According to a mean-field microkinetic model on RPBE//rev-vdW-DF2 (worse than guessing on published processes), thermal ALD of IrAl on Al/Ir-terminated IrAl(110) from Ir(CH2CHCH2)3, then Al(CH3)3 (doses: 10 Pa for 2 s then 100 Pa for 10 s, with 5 s purges) (remark: this model missed its lab check; the model has no sink for the precursor's carbon, so any that stays limits growth; no growth of IrAl, with solid C favoured; that may be false, as this functional puts deposition too far uphill; not yet steady) has a net growth per cycle of aluminum at a deposition temperature of 400 °C of 0.015 atoms/nm² and a net growth per cycle of iridium at a deposition temperature of 400 °C of 0.00 atoms/nm². At the r2SCAN-D4//PBE0-D3(BJ) level, the gas-phase reaction GaF2 → GaF + F (remark: not checked against measurements) shows a bond dissociation enthalpy, ΔH_298 of 302.6 kJ mol⁻¹. At the CCSD(T)//PBE0-D3(BJ) level, the gas-phase reaction Ru(CO)4(N2) → Ru(CO)4 + N2 shows a bond dissociation enthalpy, ΔH_298 of 27.4 kJ mol⁻¹. According to r2SCAN, F at an interstitial site in amorphous In-Zn oxide (In:Zn = 1:1 at. ratio) (charge -1, as a fluoride ion, with F bonded to In at 2.02 Å, Zn at 2.05 Å) (remark: a learned potential made the glass) has a highest defect-mode frequency in the harmonic, fixed-host approximation of 521 cm-1 and a net atomic charge of that F from Bader analysis of -0.79 e. According to transition-state theory on r2SCAN+rVV10, the reaction Mo(cht)(CO)3 → C10H7MoO3* + H* (by C-H scission; Mo(cht)(CO)3 = tricarbonyl(cycloheptatriene)molybdenum) at a full inhibitor layer of trimethoxy(propyl)silane (bound by Si(nPr)(OMe)3 → SiC5H13O2* + CH2O* + ½ H2; 2.0 per nm²), less one molecule per cell, on bare W(110) slab (1.48 nm² cell, gas at 10 Pa) (remark: not checked against measurements; the reference layer relaxed to a lower form; with estimated vibrations) has an Arrhenius activation energy of the reaction from the adsorbed state at 250 °C of 1.29 eV, a log₁₀ of the Arrhenius prefactor for the surface reaction starting from the adsorbed state, in s⁻¹, at 250 °C of 13.1, a log10(k/s⁻¹) from the adsorbed state at 250 °C of 0.6, a log10 of the reverse rate constant in s⁻¹ at 250 °C of 4.9 and a log10 γ (γ = reaction probability per collision) at 250 °C of 0.0. At the r2SCAN + Boltzmann transport with a constant relaxation time level, L12 VRh3 (r2SCAN structure) (remark: this method missed its lab check on Hall coefficients for a constant mean free path) shows a weak-field ordinary Hall coefficient at 295 K of 3.08 ×10⁻¹⁰ m³/C. According to transition-state theory on rev-vdW-DF2//r2SCAN+rVV10, the etch step (*O)2SiF2 + SF4(g) → (*O)SiF3 + *OSF3 (SF4 breaking the Si-O back bond; once the site has reacted with 1 HF) on hydroxylated α-cristobalite SiO2(101) (4.9 OH/nm², single silanols) (1.63 nm² cell) (remark: r2SCAN+rVV10 missed its lab check on barriers) has a log10 of the elementary-step rate per free surface site in s⁻¹ from the gas at p = 1 Torr and T = 25 °C of -13.7, a log10 of the elementary-step rate per free surface site in s⁻¹ from the gas at p = 1 Torr and T = 250 °C of -8.0, a log10 of the elementary-step rate per free surface site in s⁻¹ from the gas at p = 1 Torr and T = 600 °C of -4.7, a common logarithm of the rate coefficient in s⁻¹ for crossing the barrier from the adsorbed state at 25 °C of -9.5, a common logarithm of the rate coefficient in s⁻¹ for crossing the barrier from the adsorbed state at 250 °C of -0.7 and a common logarithm of the rate coefficient in s⁻¹ for crossing the barrier from the adsorbed state at 600 °C of 3.9. According to r2SCAN, a Zn atom (neighbours O at 1.95, 2.02, 2.04 and 2.24 Å; H at 1.82 Å; nearest metal In at 2.93 Å; 1.82 Å from the defect) at an O vacancy holding two H (charge 0; as two H on metals; the missing O was bonded to 2 In, 1 Ga and 1 Zn; nearest metals In at 2.1 Å, Zn at 2.2 Å, Ga at 2.3 Å, In at 2.6 Å and Zn at 3.0 Å) in amorphous InGaZnO4 (remark: such values missed their lab check; a learned potential made the glass) has an electric quadrupole interaction constant C_Q(⁶⁷Zn) of -13.6 MHz and an EFG tensor asymmetry of 0.85. At the CCSD(T)//ωB97X-D3(BJ) level, gas-phase WH3 fragmenting into WH2 and atomic hydrogen (remark: not checked against measurements) shows a dissociation energy at 0 K of 2.87 eV. At the transition-state theory on rev-vdW-DF2//r2SCAN+rVV10 level, Mo(C6H6)2 adsorbed on bare Pt(111) (1.07 nm² cell) (remark: this method missed its lab check on desorption; crowded by its periodic images; its electronic state is in doubt; the adsorbed molecule has a nearly broken bond) shows a kB T² d ln k_des/dT for molecular desorption at 250 °C of 2.93 eV, a log10 of the molecular desorption rate constant in s⁻¹ at 150 °C of -15.5, a log10 of the molecular desorption rate constant in s⁻¹ at 250 °C of -8.8, a log10 of the molecular desorption rate constant in s⁻¹ at 350 °C of -4.3 and a log10 of the molecular desorption rate constant in s⁻¹ at 450 °C of -1.1. According to rev-vdW-DF2//r2SCAN+rVV10, the reaction Ru(EtCp)2 → Ru(EtCp)* + EtCp* (Ru(EtCp)2 = bis(ethylcyclopentadienyl)ruthenium) on bare TiN(100) (1.16 nm² cell) (remark: r2SCAN+rVV10 missed its lab check on barriers; a structure isn't fully relaxed) has a transition-state energy referenced to the reactants at infinite separation of 1.28 eV. At the transition-state theory on r2SCAN+rVV10 level, the reaction Si-H + H2 → Si-H + H2 of one molecule with one Si-H bond in hydrogenated amorphous silicon nitride (SiN:H) with 20% H (modelled as Si44N62H26) (at one 1.47 Å bond picked as typical, with the attacked Si bonded to 1 H and 3 N, and the leaving H to 1 Si) (remark: not checked against measurements; the glass is a bond-switching model; other bonds change too; no tunnelling or back reaction) shows a base-10 logarithm of the ZPE-inclusive rate prefactor in s⁻¹ at 900 °C of 11.2. At the ωB97M-V/C-PCM//B3LYP-D4 level, the aqueous oxidation of the Ge-Si bond of GeH(GeH3)(SiH3)-SiH3 (a cluster model of SiGe) by H2O2 (3 further explicit waters, etchant at 1 mol/L, multistep oxidation) (remark: this method missed its lab check; ωB97M-V's barriers for Ge and SiGe are far above those from measured etch rates) shows an overall free-energy barrier ΔG‡ (25 °C, largest climb from the reactants or any earlier minimum) of 131.0 kJ mol⁻¹ and a log10 of the Eyring rate constant per bond (s⁻¹) at 25 °C and 1 M etchant of -10.2. At the r2SCAN level, an indium–arsenic divacancy in CuAu-type In0.5Ga0.5As (In and Ga in alternate (001) planes (the real alloy is mostly random), charge 0, atom: In with 3 As at 2.57 to 2.60 Å, 3.1 Å from the defect) shows a ground-state Bader charge of In of 0.67 e and a shift in the QTAIM atomic charge of In from its value in the defect-free crystal of -0.04 e. At the RPBE on r2SCAN+rVV10 geometries level, a ferroelectric o-phase (Pca21) Hf0.5Zr0.5O2 (111) layer between two grounded Ru (0001) contacts (6 cation planes thick, ordered alloy, hcp Ru strained to fit the film, abrupt single-domain model, polarization counted from cubic fluorite, with 1 O removed for each outermost cation at its top interface, polarized away from the top interface) (remark: the same calculation in HSE06 missed its lab check) shows an electron barrier height for polarization directed away from the interface of 1.39 eV, an n-type SBH (polarization into the interface) of 1.76 eV, a hole barrier height for polarization directed away from the interface of 2.74 eV and a p-type SBH (polarization into the interface) of 2.37 eV. According to HSE06 on r2SCAN geometries, an O atom (bonded to 2 In and 2 Zn at 1.94 to 2.63 Å) in amorphous In-Ga-Zn oxide (In:Ga:Zn = 3:1:2) (defect-free, quenched sample 4) (remark: such values missed their lab check; a learned potential made the glass) has an electric quadrupole coupling constant C_Q of the O-17 nucleus of -2.76 MHz.